| compound | symmetry | system | functional | remark | result |
|---|---|---|---|---|---|
| tantalum molybdenum rhenium oxide Ta4Mo2Re2O23 | R32, #155 | (0001) surface plane | r²SCAN+rVV10 | the crystal distorts in a learned potential | semilocal ionization energy 8.90 eV; CBM depth below vacuum (semi-local functional) 7.29 eV |
| V-Ag-Zn compound V3AgZn2 | Cmme, #67 | no spin | r2SCAN | - | E_f 0.0 eV per atom |